Computed values

With ωB97M-V/SMD//B3LYP-D4, we obtain for the second intermediate in the aqueous cleavage of the Si-N bond of Si(OH)3-NHSiH3 (a cluster model of silicon nitride) by NH3 (3 further explicit waters, etchant at 1 mol/L, associative path; at this point: adduct) a WBI(Si–N_leaving) of 0.38, an IAO charge on the central Si atom of 1.85 e and an IAO partial charge of the leaving nitrogen atom of -0.94 e. With ωB97M-V/SMD//B3LYP-D4, we obtain for the first transition state in the aqueous cleavage of the Si-N bond of Si(CH3)(NH2)2-NHSiH3 (a cluster model of SiCN) by HF with H3O⁺ (3 further explicit waters, etchant at 1 mol/L, its parts already together, associative path; at this point: Si-F forms) a WBI(Si–N_leaving) of 0.92, an IAO charge on the central Si atom of 1.71 e, an IAO partial charge of the leaving nitrogen atom of -1.15 e and a Wiberg bond order (WBO) of the forming silicon–fluorine bond of 0.12. Calculations on the first transition state in the aqueous cleavage of the Si-N bond of Si(NH2)2F-NHSiH3 (a cluster model of silicon nitride) by F⁻ (4 further explicit waters, etchant at 1 mol/L, associative path; at this point: Si-O forms and H transfer) with ωB97M-V/SMD//B3LYP-D4 yield a WBI(Si–N_leaving) of 0.72, an IAO charge on the central Si atom of 1.82 e, an IAO partial charge of the leaving nitrogen atom of -1.19 e and a Wiberg bond order (WBO) of the forming silicon–oxygen bond of 0.15. With ωB97M-V/SMD//B3LYP-D4, we obtain for the second intermediate in the aqueous cleavage of the Si-N bond of Si(OH)2-NH in the ring Si(OH)2NH(SiH2NH) (a cluster model of silicon nitride) by water (helped by H3PO4) (3 further explicit waters, etchant at 1 mol/L, associative path; at this point: adduct) a WBI(Si–N_leaving) of 0.39, an IAO charge on the central Si atom of 1.82 e and an IAO partial charge of the leaving nitrogen atom of -0.96 e. With ωB97M-V/SMD//B3LYP-D4, we obtain for transition state 2 of the SiF3-NHSiH3 + H2F3⁻ reaction in water (Si-N cleavage, silicon nitride cluster model) (3 further explicit waters, etchant at 1 mol/L, associative path; at this point: H transfer) a WBI(Si–N_leaving) of 0.61, an IAO charge on the central Si atom of 2.04 e and an IAO partial charge of the leaving nitrogen atom of -1.07 e. With ωB97M-V/SMD//B3LYP-D4, we obtain for the first transition state in the aqueous cleavage of the Si-N bond of Si(NH2)F2-NHSiH3 (a cluster model of silicon nitride) by F⁻ (3 further explicit waters, etchant at 1 mol/L, associative path; at this point: Si-O forms) a WBI(Si–N_leaving) of 0.82, an IAO charge on the central Si atom of 1.92 e, an IAO partial charge of the leaving nitrogen atom of -1.21 e and a Wiberg bond order (WBO) of the forming silicon–oxygen bond of 0.14. With ωB97M-V/SMD//B3LYP-D4, we obtain for the fourth transition state in the aqueous cleavage of the Si-N bond of Si(SiH3)(NH2)2-NHSiH3 (a cluster model of silicon-rich nitride) by water (helped by H3PO4) (3 further explicit waters, etchant at 1 mol/L, associative path; at this point: H transfer) a WBI(Si–N_leaving) of 0.43, an IAO charge on the central Si atom of 1.36 e and an IAO partial charge of the leaving nitrogen atom of -0.94 e. With ωB97M-V/SMD//B3LYP-D4, we obtain for the first transition state in the aqueous cleavage of the Si-N bond of Si(CH3)(NH2)2-NHSiH3 (a cluster model of SiCN) by HF2⁻ (3 further explicit waters, etchant at 1 mol/L, associative path; at this point: Si-F forms) a WBI(Si–N_leaving) of 0.82, an IAO charge on the central Si atom of 1.68 e, an IAO partial charge of the leaving nitrogen atom of -1.17 e and a Wiberg bond order (WBO) of the forming silicon–fluorine bond of 0.15. Calculations on the second intermediate in the aqueous cleavage of the Si-N bond of Si(OH)3-N(SiH3)2 (a cluster model of silicon nitride) by NH2OH (by its O) (3 further explicit waters, etchant at 1 mol/L, associative path; at this point: adduct) with ωB97M-V/SMD//B3LYP-D4 yield a WBI(Si–N_leaving) of 0.33, an IAO charge on the central Si atom of 1.84 e and an IAO partial charge of the leaving nitrogen atom of -1.11 e. With ωB97M-V/SMD//B3LYP-D4, we obtain for the first intermediate of Si-N bond cleavage by HF2⁻ in the silicon nitride cluster model Si(OH)F2-NHSiH3 in aqueous solution (3 further explicit waters, etchant at 1 mol/L, associative path; at this point: adduct) a WBI(Si–N_leaving) of 0.71, an IAO charge on the central Si atom of 1.95 e and an IAO partial charge of the leaving nitrogen atom of -1.18 e. With ωB97M-V/SMD//B3LYP-D4, we obtain for the third intermediate in the aqueous cleavage of the Si-N bond of Si(NH2)3-NHSi(NH2)3 (a cluster model of silicon nitride) by HF2⁻ (3 further explicit waters, etchant at 1 mol/L, associative path; at this point: adduct) a WBI(Si–N_leaving) of 0.39, an IAO charge on the central Si atom of 1.76 e, an IAO partial charge of the leaving nitrogen atom of -0.97 e and a new-bond Si–F Wiberg index of 0.48. With ωB97M-V/SMD//B3LYP-D4, we obtain for the second transition state in the aqueous cleavage of the Si-N bond of Si(NH2)(OH)2-NH2 (a cluster model of silicon nitride) by water (3 further explicit waters, in pure water, associative path; at this point: H transfer) a WBI(Si–N_leaving) of 0.43, an IAO charge on the central Si atom of 1.78 e and an IAO partial charge of the leaving nitrogen atom of -0.76 e. With ωB97M-V/SMD//B3LYP-D4, we obtain for transition state 2 of the Si(NH2)2F-NHSiH3 + OH⁻ reaction in water (Si-N cleavage, silicon nitride cluster model) (no further explicit waters, etchant at 1 mol/L, associative path; at this point: Si-N breaks and H transfer) a WBI(Si–N_leaving) of 0.15, an IAO charge on the central Si atom of 1.86 e and an IAO partial charge of the leaving nitrogen atom of -1.25 e. With ωB97M-V/SMD//B3LYP-D4, we obtain for the first transition state in the aqueous cleavage of the Si-N bond of Si(NH2)2(OH)-NHSiH3 (a cluster model of silicon nitride) by water (3 further explicit waters, in pure water, associative path; at this point: Si-O forms) a WBI(Si–N_leaving) of 0.74, an IAO charge on the central Si atom of 1.74 e, an IAO partial charge of the leaving nitrogen atom of -1.19 e and a Wiberg bond order (WBO) of the forming silicon–oxygen bond of 0.19. Calculations on the first intermediate in the aqueous cleavage of the Si-N bond of Si(OH)3-NH2 (a cluster model of silicon nitride) by water (6 further explicit waters, in pure water, associative path; at this point: adduct) with ωB97M-V/SMD//B3LYP-D4 yield a WBI(Si–N_leaving) of 0.43, an IAO charge on the central Si atom of 1.83 e and an IAO partial charge of the leaving nitrogen atom of -0.77 e. With ωB97M-V/SMD//B3LYP-D4, we obtain for the fifth intermediate in the aqueous cleavage of the Si-N bond of Si(NH2)3-N(SiH3)2 (a cluster model of silicon nitride) by water (helped by H3PO4) (3 further explicit waters, etchant at 1 mol/L, associative path; at this point: adduct) a WBI(Si–N_leaving) of 0.45, an IAO charge on the central Si atom of 1.72 e and an IAO partial charge of the leaving nitrogen atom of -1.10 e.